Calculated properties

[ωB97X-D3(BJ)] gaseous InHEt2⁺, doublet, cation of: diethylhydridoindium: Hirshfeld charge on the In atom = 0.74 e, Hirshfeld charge on the lone H on the central In = -0.07 e, least positive Hirshfeld charge on one ethyl ligand = 0.04 e, most positive Hirshfeld charge on one ethyl ligand = 0.29 e, Hirshfeld spin population on the In atom = 0.15, Hirshfeld spin population on the lone H on the central In = 0.02
[PBEsol + SOC + Boltzmann transport] flat (010) face of HfSi in the FeB structure, with no adatoms or overlayer, primitive surface cell (remark: the same calculation in r2SCAN missed its lab check on pure metals): diffuseness 1 - p of electron scattering (share of drift momentum lost, 0 if specular) = 0.252, added resistivity times thickness per surface of a thick film (averaged over current directions) = 20.97 μΩ cm nm, added resistivity times thickness per surface of a thick film (current along [001]) = 25.46 μΩ cm nm, added resistivity times thickness per surface of a thick film (current along [100]) = 16.66 μΩ cm nm, diffuseness 1 - p of electron scattering (share of drift momentum lost, 0 if specular) (before relaxation) = 0.256, added resistivity times thickness per surface of a thick film (if it were fully diffuse) = 83.10 μΩ cm nm
[ωB97M-V/SMD//B3LYP-D4] aqueous cleavage of the P-O bond of PO(OH)2-OSi(OH)3 (a cluster model of phosphosilicate glass) by F⁻, 3 further explicit waters, etchant at 1 mol/L, an alternative to the lowest path found, dissociative path (remark: this method missed its lab check; rough, as a constrained structure stands in for a saddle): Gibbs energy barrier at 25 °C (largest rise from the reactants or any minimum reached first) = 150.6 kJ/mol
[r2SCAN] oxygen vacancy after H addition in the near-interface region of Al₂O₃ (amorphous) on In₂O₃(001) (bixbyite), 1.9 Å into the amorphous Al2O3 from interface 1 (remark: one site in one model; shallow levels aren't counted; the passivant doesn't stay bonded at the defect; includes a wider rearrangement of the stack; its depth differs with its charge): stable charge across the gap of bixbyite In2O3 = 3 e
[r2SCAN+rVV10] erbium-doped ZrO₂ in the polar Pca2_1 phase, Er on 6.25% of cation sites with compensating V_O on 1.56% of O sites, (001) film at 0% biaxial strain, one quasi-random Zr30Er2O63 cell: effective coordination number of Er = 6.4, mean bond length of Er = 2.251 Å, effective coordination number of Zr = 6.6, mean bond length of Zr = 2.144 Å, effective coordination number of O = 3.4, mean bond length of O = 2.147 Å
[ωB97M-V/C-PCM//B3LYP-D4 with no outer waters and a literature proton hydration energy] acid dissociation [Al(NO₃)(H₂O)₅]²⁺ ⇌ [Al(NO₃)(OH)(H₂O)₄]⁺ + H⁺ in water, ligand, in any protonation state: nitrate (remark: the same calculation in ωB97M-V/SMD missed its lab check): pKa at 25 °C = -7.0
[r2SCAN+rVV10] Zr single atom on divacancy-defective freestanding h-BN monolayer (remark: not checked against measurements; an electronic state is unsure; leaving the opening costs more): barrier to pass through the sheet from where it lands = 1.37 eV
[PBEsol] α-cristobalite SiO₂(101) slab bearing 4.9 single silanols (≡Si-OH) per square nanometer of surface, band of the O-H stretch of weakly hydrogen-bonded OH bonded to Si (one mode per cell) at the reacting site before the step O-H* + SiH3(NiPr2) → O-SiH3* + HNiPr2, 1.6 nm² cell (remark: such values missed their lab check in r2SCAN+rVV10): harmonic wavenumber = 3493 cm-1
[r2SCAN+rVV10] structurally rearranged NH₂- and NH-functionalized amorphous Si₃N₄ that has adsorbed 6.9 HCl molecules per square nanometer, 1.16 nm² cell (remark: a rebuilt layer, which a real surface needn't reach; from a provisional projection; one patch of a glass that a learned potential made): mean Cl-Si ICOHP (added Cl bonded to 1 Si) = -7.41 eV, mean Cl-Si bond order ICOBI (added Cl bonded to 1 Si) = 0.84
[r2SCAN+rVV10] unsupported 5-cation-layer (111) slab cleaved from ferroelectric o-Hf₀.₅Zr₀.₅O₂ (Pca21), polar axis c, Hf and Zr in alternate planes, with 2 × (F⁻ added on the positive face and O replaced by F on the negative face) per 45 Å² cell (remark: not checked against measurements; it may have no barrier to the lower form; only metastable): vacuum level at the polarization's positive face minus that at its negative face = 0.12 eV, change in ionisation energy from the bare film (from the bulk band edge, mean of both faces) = -0.66 eV
[TASK on r2SCAN+rVV10 geometries] 2H-MoTe₂ (space group P63/mmc) with As replacing 2.08% of the Te atoms (5.4×10²⁰ cm⁻³), bulk layered crystal, periodic array of neutral dopants, at the undoped r2SCAN+rVV10 lattice, no spin-orbit coupling (remark: the same calculation in HSE06 missed its lab check; the sampled k-points may miss some valleys): rise of the absorption edge = -0.048 eV
[HISS] an O vacancy with added N near the interface of amorphous SiO2 on amorphous InGaZnO4 (model 2), 1.7 Å into the amorphous SiO2 from interface 1 (remark: one site in one model; a nearby site is lower; a lower state of another sort isn't counted; includes a wider rearrangement of the stack; not checked against measurements): binding energy (positive if bound) relative to a free N atom (charge +1 before and after) = 4.81 eV
[r2SCAN+rVV10] 2×1-reconstructed Si(001) with all other surface sites terminated by Cl, reaction GeH3Cl(g) → GeH3* + Cl* (dissociative adsorption) at the two atoms of one dimer (bare Si and bare Si), 2.36 nm² cell (remark: this method missed its lab check on barriers): activation barrier (from the adsorbed state) = 0.15 eV, transition-state energy (relative to the separated reactants) = -0.73 eV, reverse barrier = 2.10 eV
[LAK on r2SCAN geometries] a-InZnO (In:Zn = 2:1), O atom (bonded to 2 In and 2 Zn; 3.61 Å from the defect) at interstitial H (charge +1; as a hydroxyl; nearest metals Zn at 2.7 Å, In at 2.7 Å, In at 2.9 Å, Zn at 3.0 Å and In at 3.2 Å) (remark: such values missed their lab check; a learned potential made the glass): quadrupole coupling C_Q of ¹⁷O = -3.16 MHz
[ωB97M-V//ωB97X-D3(BJ)] gas-phase dissociative ionization e⁻ + Te(OH)(OMe) → Te(OMe)⁺ + OH + 2 e⁻ (remark: not checked against measurements): thermochemical threshold energy at 0 K = 11.17 eV
[r2SCAN on HSE06 geometries] c-indium(III) oxide, indium vacancy defect, charge +1, spin 1, on the In site with 6 O at a mean 2.19 Å, about C1 symmetry, nucleus: In with 6 O at 2.07 to 2.29 Å, 2.29 Å from the atom with the most spin (remark: a lower, rearranged state exists; the state is in doubt; the sign means little, as η is near 1): quadrupole coupling eQVzz/h of ¹¹⁵In = 139 MHz
[a collision-limit estimate on PBE0-D3(BJ)] the gas-phase reaction TiCp(NH2)3 → TiCp(NH2)2 + NH2 (remark: not checked against measurements): log10 of an upper bound on the high-pressure rate constant in s⁻¹ (200 °C) = -13.7, log10 of an upper bound on the high-pressure rate constant in s⁻¹ (300 °C) = -8.0, log10 of an upper bound on the high-pressure rate constant in s⁻¹ (400 °C) = -4.0
[HSE06] F on O's site in amorphous In-Ga oxide (In:Ga = 1:5), at an O site originally bonded to Ga at 1.83 Å, Ga at 1.85 Å, In at 2.13 Å, Fermi level at the conduction band minimum, against ½F2 and ½O2 (remark: a learned potential made the glass; not checked against measurements; one site in one model; the ion has left its site, so it's more like an interstitial near a neutral vacancy): formation energy (charge -1) = 0.91 eV
[HSE06 on r2SCAN geometries] a-GaZnO (Ga:Zn = 2:1), Ga atom (bonded to 4 O; 3.49 Å from the defect) at an O vacancy holding one H (charge -1; as H on metal; the missing O was bonded to 2 Ga and 1 Zn; nearest metals Ga at 1.3 Å, Ga at 2.0 Å, Zn at 2.1 Å, Ga at 3.1 Å and Ga at 3.3 Å) (remark: such values missed their lab check; a learned potential made the glass; metals trap two of the electrons, and in HSE06 such forms are almost never as stable as charge +1): quadrupole coupling C_Q of ⁷¹Ga = -10.3 MHz
[r2SCAN] a-In–Ga–Zn–O with cation ratio In:Ga:Zn = 2:1:1, O atom (bonded to 1 In, 1 Ga and 1 Zn; to 1 In, 1 Ga and 2 Zn without the defect; 3.93 Å from the defect) at an O vacancy holding two H (charge 0; as two H on metals; the missing O was bonded to 4 In; nearest metals In at 1.9 Å, In at 2.4 Å, In at 2.6 Å, In at 3.5 Å and In at 3.6 Å) (remark: such values missed their lab check; a learned potential made the glass; includes a lasting rearrangement of the glass): quadrupole coupling C_Q of ¹⁷O = 4.51 MHz, field-gradient asymmetry η = 0.84
[r2SCAN] nitrogen substituting for oxygen in amorphous indium gallium oxide with In:Ga = 3:1, charge 0, with N bonded to Ga at 1.90 Å, In at 2.14 Å, In at 2.18 Å (remark: a learned potential made the glass): Bader charge of that N = -1.15 e
[r2SCAN] Rh (rhodium metal) (space group Fm-3m, No. 225), interstitial argon diffusion, at the highest saddle for diffusion in three dimensions, Ar next to 7 Rh (remark: rough, from a coarse k-mesh): relaxation volume = 27.2 Å³
[r2SCAN ΔSCF on r2SCAN+rVV10 geometries] Ru(0001), with a quarter layer of O in hcp hollows (2×2), Ga atom (bonded to 3 C, and to O of the surface) of intact adsorbed GaMe3, coverage 0.99 per nm² (remark: not checked against measurements; at best metastable, as a reacted form is lower): core-level Ga 2p3/2 binding-energy shift (relative to Ga bonded to 3 C in gaseous GaMe3, after adding the adsorbate-free surface's work function) = -1.99 eV, initial-state part of the Ga 2p3/2 shift (relative to Ga bonded to 3 C in gaseous GaMe3, after adding the adsorbate-free surface's work function) = 0.07 eV, final-state (screening) part of the Ga 2p3/2 shift (relative to Ga bonded to 3 C in gaseous GaMe3, after adding the adsorbate-free surface's work function) = -2.06 eV
[optB88-vdW//rev-vdW-DF2] the reaction N(CH3)2* + NH3* → HN(CH3)2* + NH2* on N/Ti-terminated TiN(100) (remark: not checked against measurements): reaction energy (each species adsorbed separately) = 0.11 eV